ZrB2 (P6/mmm), O trapped at a vacancy of B
functional: RPBE on rescaled r2SCAN geometries
remark: not checked against measurements
base-10 logarithm of the number of vacancies per host atom needed to bind half of the oxygen atoms at 100 °C: -41.8
base-10 logarithm of the number of vacancies per host atom needed to bind half of the oxygen atoms at 400 °C: -23.4
base-10 logarithm of the number of vacancies per host atom needed to bind half of the oxygen atoms at 800 °C: -14.9

NiSi2 (Fm-3m), O trapped at a vacancy of Ni
functional: RPBE on rescaled r2SCAN geometries
remark: not checked against measurements
base-10 logarithm of the number of vacancies per host atom needed to bind half of the oxygen atoms at 100 °C: -13.9
base-10 logarithm of the number of vacancies per host atom needed to bind half of the oxygen atoms at 400 °C: -8.0
base-10 logarithm of the number of vacancies per host atom needed to bind half of the oxygen atoms at 800 °C: -5.2